AgRhF4 [P-42_1m, #113] by r2SCAN+rVV10 → heat of formation -1.5 eV/atom
Cr3Si-type Nb3Os by GGA-PBE → heat of formation -0.3 eV/atom
Cs2Tl5SbF10 [Cm, #8] by r2SCAN+rVV10 → heat of formation -2.3 eV/atom
Ti4Nb2C3I6 [C2/m] by r2SCAN+D4 → heat of formation -0.7 eV/atom
GeH4 [I4_1/amd, #141] by r2SCAN+rVV10 → heat of formation 0.4 eV/atom
RbKPdS6 [C2/m, #12] by r2SCAN+rVV10 → heat of formation -0.6 eV/atom
Rb6V11O28 [Pm, #6] by r2SCAN+U → heat of formation -2.4 eV/atom
La2O(CN2)2 [C2/c, #15] by r2SCAN+rVV10 → heat of formation -1.5 eV/atom
LaNi3In6 [Pmmn, #59] by r²SCAN → heat of formation -0.4 eV/atom
RbLiSiF6 [F-43m, #216] by r²SCAN → heat of formation -3.3 eV/atom
V2NiC2 [I4/mmm, #139] by r²SCAN → heat of formation -0.4 eV/atom
Dy2CuO4 [Cmce, #64] by GGA-PBEsol → heat of formation -2.8 eV/atom
Hg3SO4 [P1, #1], without spin polarization by r²SCAN → heat of formation -0.9 eV/atom
Cu2MnGeS4 [Pmn2_1, #31] by r²SCAN → heat of formation -0.6 eV/atom
Ru2MnSb [Fm-3m] by r²SCAN → heat of formation -0.2 eV/atom
TeO2 [Pnma, #62] by r²SCAN → heat of formation -0.9 eV/atom; vs experiment: TeO2 (P41212): formation enthalpy = -322.6 kJ/mol (298 K)
MgV4O5 [C2/m, #12] by r²SCAN → heat of formation -2.4 eV/atom
Cs4KGdTe4 [I222, #23] by GGA-PBE → heat of formation -1.2 eV/atom
CsAsSO6 [P2_1/m, #11] by r2SCAN+rVV10 → heat of formation -1.6 eV/atom
MoAlB4 [Immm, #71] by r²SCAN → heat of formation -0.2 eV/atom
Cs2NiAs2 [P21/c] by r²SCAN → heat of formation -0.3 eV/atom
BaFeON [Cmce] by r²SCAN → heat of formation -1.4 eV/atom
U2Ru5B4 [Pbam, #55] by r²SCAN → heat of formation -0.4 eV/atom
ThI2Br2 [P4bm, #100] by r2SCAN+rVV10 → heat of formation -1.6 eV/atom
Li7Ag5Se6 [C2, #5] by r²SCAN → heat of formation -0.9 eV/atom
CsSrVO4 [P3, #143] by GGA-PBE → heat of formation -2.6 eV/atom
SrNi2Ge2 [I4/mmm, #139] by r²SCAN → heat of formation -0.5 eV/atom
beta-TiBr3 [P63/mcm] by r2SCAN+U+rVV10 → heat of formation -1.4 eV/atom; vs experiment: TiBr3 (phase not stated): formation enthalpy = -550.2 kJ/mol, or -1.426 eV/atom (298.15 K)
AsCl5 [P-43m, #215] by r2SCAN+rVV10 → heat of formation -0.6 eV/atom
LiAlO2 [Pna21] by r²SCAN → heat of formation -3.0 eV/atom; vs experiment: LiAlO2 (phase not stated): formation enthalpy = -1190 kJ/mol (298 K)
RbMnZrF7 [Cmcm] by r²SCAN → heat of formation -3.6 eV/atom
Pb2(SeO4)F2 [C2/c, #15] by r²SCAN → heat of formation -1.6 eV/atom